Simulation summary

At the DFT-r2SCAN level, β-rubidium oxalate shows an E_ST (hole) of 1.30 eV and a depth of the in-gap state of the self-trapped hole of 3.28 eV.